First-principles data

| compound | symmetry | case | method | remark | result |
|---|---|---|---|---|---|
| AlEt3 adsorbed on a free monolayer of MoS2 | - | coverage 0.72 per nm², intact | rev-vdW-DF2//r²SCAN+rVV10 | not checked against measurements; counts from the monomer, though the vapour can be largely dimers | E_ads (negative for stable adsorption) -0.74 eV |
| bare W(110) slab | - | reaction [CHO2]* + Hf(NMe2)4 → NMe2* + [CHO2]Hf(NMe2)3* (Hf(NMe2)4 = tetrakis(dimethylamido)hafnium) at a full inhibitor layer of HCOOH (bound by HCOOH → CHO2* + ½ H2; 7.4 per nm²), less one molecule per cell,, A = 1.48 nm² per cell | rev-vdW-DF2//r²SCAN+rVV10 | not checked against measurements | adsorbed-product state energy with respect to the isolated reactants -0.17 eV |
| bare Ru(0001) slab | - | tetrakis(dimethylamido)hafnium adsorbed on a full inhibitor layer of isopropanol (bound by iPrOH → C3H7O* + ½ H2; 3.8 per nm²), less one molecule per cell,, A = 1.57 nm² per cell | transition-state theory on r²SCAN+rVV10 | not checked against measurements; it binds more strongly between the inhibitors; rates may be too high at low temperature; the inhibitors move aside, over an unknown barrier; with estimated vibrations | Ea(molecular desorption, 250 °C) in the Arrhenius rate law 1.27 eV; log10 of the prefactor of molecular desorption in s⁻¹ at 250 °C 23.6; log10 of the first-order rate constant for molecular desorption in s⁻¹ at 150 °C 8.5; log10 of the first-order rate constant for molecular desorption in s⁻¹ at 250 °C 11.4 |
| AlHCl* dissociation to AlCl* + H* at the (110) surface of molybdenum | - | - | harmonic transition-state theory on RPBE//rev-vdW-DF2 | - | log10 of the forward rate constant in s⁻¹ at 200 °C 11.7; log10 of the forward rate constant in s⁻¹ at 300 °C 12.0; log10 of the forward rate constant in s⁻¹ at 400 °C 12.2; log10 of the site-normalized backward rate constant in s⁻¹ at unit coverages, 300 °C 10.6 |
| α-cristobalite SiO2(101) surface with 4.9 single silanol groups per nm² | - | band of the antisymmetric C-H stretch of CH3 bonded to C (2 modes per cell) at the reacting site after the step O-H* + Si(nPr)(OMe)3 → O-Si(nPr)(OMe)2* + MeOH, in-plane cell area of 1.6 nm² | PBEsol | not checked against measurements; the product may have lower forms; rough, from few k-points | integrated IR absorption intensity per cell, summed over both in-plane polarisations 28 km/mol |
| CH3CH2CH_ads on iridium (111) | - | - | r²SCAN+rVV10//rev-vdW-DF2 | the same calculation in rev-vdW-DF2 missed its lab check | reaction energy of formation from gaseous CH4 and gaseous H2 1.68 eV |
| polar orthorhombic (Pca21) ZrO2 with La on 12.5% of the cation sites and compensating vacancies on 3.12% of the O sites | - | (001) thin film under +2% epitaxial strain, equal biaxial, one Zr28La4O62 SQS supercell, single-domain, Cartesian 1 along the longest lattice vector of the polar cell, 3 along +P with fluorite as the zero of polarization | r2SCAN | not checked against measurements; the polar phase is strongly distorted | elastic constant C44 56 GPa; elastic constant C55 28 GPa; elastic constant C66 50 GPa |
| amorphous indium-zinc oxide (1:3 In:Zn) | - | Zn atom (bonded to 4 O; 2.68 Å from the defect) (the higher in coupling of 2 such) at interstitial H (charge +1; as a hydroxyl; nearest metals Zn at 2.5 Å, Zn at 2.5 Å, Zn at 2.5 Å, Zn at 2.6 Å and Zn at 2.7 Å) | r2SCAN | such values missed their lab check; a learned potential made the glass | electric quadrupole interaction constant C_Q(⁶⁷Zn) 19.9 MHz; ηQ 0.48 |
| one gold atom on an unsupported 1T-TiS2 monolayer with two sulfur vacancies, one on each side, at the closest possible distance | - | - | rev-vdW-DF2 on r²SCAN+rVV10 geometries | not checked against measurements; the empty opening is metastable; leaving the opening costs more | through-sheet diffusion barrier from where the atom lands 1.29 eV |
| zincblende BP | F-43m, cubic | substitutional As impurity at the B site, charge state +2 | r2SCAN | - | nearest-neighbor As–P distance (4 P atoms) 2.23 angstrom; As–P stretching force constant for the 4 nearest P neighbors 12.1 eV/Å² |
| BPSG oxide with atomic ratios B/Si = 3/14 and P/Si = 2/14 (simulation cell Si28B6P4O75) | - | reaction P=O + HF → P(F)-OH of one molecule with one P=O bond, at one 1.46 Å bond picked for a low transition state and for a low product, with the attacked P bonded to 4 O, and the double bond's O to 1 P | transition-state theory on r²SCAN+rVV10 | not checked against measurements; the glass is a bond-switching model; other bonds change too; the highest of 2 saddles; no tunnelling or back reaction | log10 prefactor (s⁻¹, incl. ZPE term, 25 °C) 13.6; intrinsic rate constant at 400 °C with the molecule in place at the bond (log10 of the value in s⁻¹) 9.0; log₁₀ of the pseudo-first-order rate constant per bond in s⁻¹, in equilibrium with gas at 1 bar and 400 °C 5.3; log10 prefactor (s⁻¹, incl. ZPE term, 400 °C) 12.9; intrinsic rate constant at 900 °C with the molecule in place at the bond (log10 of the value in s⁻¹) 10.5; log₁₀ of the pseudo-first-order rate constant per bond in s⁻¹, in equilibrium with gas at 1 bar and 900 °C 5.3 |
| β-Si3N4 | - | complex of a substitutional B impurity at the Si site and a vacancy on the N sublattice, charge +2, Cs symmetry, local vibrational mode: the only one, mainly a stretch of N-B | r2SCAN | may lie within the host's longitudinal optical band | fractional contribution of the defect's boron atom to the kinetic energy of the mode 0.47; mode kinetic energy fraction on N at 1.47 Å from the defect's B 0.23; fraction of the mode's kinetic energy on an N atom 1.50 Å from the defect's B (larger fraction of 2 such atoms) 0.03; fractional contribution to the mode's kinetic energy from the smaller contributor of 2 nitrogen atoms 1.50 Å from the defect's boron 0.03; angle of the mode eigenvector to the crystallographic c axis at the defect's boron atom 89 deg |
| polar Pca2₁ ZrO2 with cation-site fractions of 6.25% Sc and 6.25% Nb | - | no applied stress, Zr28Sc2Nb2O64 quasirandom supercell (one configuration), homogeneous reversal via polar-spacer layer interchange | HSE06 on r²SCAN+rVV10 geometries | another path to the same state is lower | theoretical energy gap (at the transition state) 5.15 eV |
| baddeleyite-type HfO2 | - | complex of a substitutional Ba impurity at the Hf site and a substitutional N impurity at the O site, charge +2, at a 3-fold site of O, C1 symmetry, local vibrational mode: the 2nd highest of 2, an asymmetric O-N-O stretch | r2SCAN | its lab check passed, but had no case like this | isotopic shift in harmonic frequency on replacing the defect's ¹⁴N with ¹⁵N -14.4 cm^-1; harmonic isotopic shift on replacing ¹⁶O with ¹⁸O at a site 1.39 Å from the defect's N -14.2 cm^-1 |
| monoclinic Nb2Se | C2/m, monoclinic | r²SCAN geometry, b < c < a setting | LAK | - | ρλ product (constant mean free path, from the direction-averaged conductivity) 25.7 ×10⁻¹⁶ Ω m² |
| single manganese atom on the (111) face of copper | - | - | r²SCAN+rVV10 | this method missed its lab check on barriers | minimum activation energy for surface diffusion by hopping 0.029 eV |
| amorphous In-Ga-Zn oxide (In:Ga:Zn = 1:3:2) | - | H atom (of a hydroxyl; nearest O at 0.973 and 2.19 Å; its O has Ga at 1.86 Å (which has 4 O), In at 2.13 Å (5 O)) at interstitial H (charge +1; as a hydroxyl; nearest metals Ga at 2.3 Å, Zn at 2.7 Å, In at 2.7 Å, Ga at 2.9 Å and In at 2.9 Å) | HSE06 on r²SCAN geometries | such values missed their lab check, which had only other elements; a learned potential made the glass | ²H quadrupolar coupling constant (C_Q) 0.273 MHz; ηQ 0.07 |
| amorphous InGaZnO4 quenched at 3 K/ps | - | O atom (bonded to 2 In and 1 Ga at 1.91 to 2.18 Å), quenched, defect-free, sample ID 7 | r2SCAN | such values missed their lab check; a learned potential made the glass; the sign means little, as η is near 1 | electric quadrupole coupling constant C_Q of the O-17 nucleus -3.91 MHz; ηQ 0.94 |
| gaseous LaEtCl2 | - | name: dichloro(ethyl)lanthanum | ωB97M-V without VV10//ωB97X-D3(BJ) | not checked against measurements | mean static electronic polarizability ⟨α⟩ 15.0 Å³ |
| Zn-doped GaAs (F-43m, 6.9×10²⁰ cm⁻³, 3.12% of Ga sites substituted) | - | without spin-orbit coupling, periodic arrangement of neutral dopant atoms, undoped bulk r2SCAN cell dimensions | TASK on r²SCAN geometries | the same calculation in HSE06 missed its lab check | shift of the absorption edge to higher energy 0.387 eV; free-hole optical mass m_opt 0.403 m_e; intraband plasma frequency 1.53 eV |
| c-In2O3 | - | substitutional P impurity at the In site, charge +2, C2 symmetry, local vibrational mode: the highest of 4 | RPBE at r²SCAN's lattice | its lab check passed, but had no case like this | harmonic wavenumber ν̃ 927 cm^-1 |
| amorphous indium gallium zinc oxide with an atomic ratio of In:Ga:Zn = 2:1:1 | - | In atom (bonded to 5 O at 2.05 to 2.26 Å) (the higher in coupling of 2 such), quenched, defect-free, sample ID 3 | r²SCAN with semicore states | such values missed their lab check, which had only other elements; a learned potential made the glass | ¹¹⁵In NQCC (C_Q) 202 MHz |
| O2 molecule at an interstitial site in amorphous InGaZnO with an In:Ga:Zn ratio of 10:1:1 | - | next to a void, where at charge 0 it settles as molecular O2 in the triplet state, both O atoms lacking bonds to metal cations | HISS | a learned potential made the glass; not checked against measurements, and a related check on crystals missed; one site in one model | E_CBM - E(0/−) 0.80 eV |
| diamond cubic Si | - | Sc at an interstitial site, charge-state-specific ground-state geometry | HSE06 | - | formation energy change ΔE_form at the VBM for defect charge +3 and a -1.5% hydrostatic change in cell volume 168 meV; formation energy change ΔE_form at the VBM for defect charge +3 and a +1.5% hydrostatic change in cell volume -161 meV; ΔE_form (-1% strain, uniaxial stress ∥ [110], q = +3, EF at VBM, most stable orientation) 285 meV; ΔE_form (+1% strain, uniaxial stress ∥ [110], q = +3, EF at VBM, most stable orientation) 54 meV |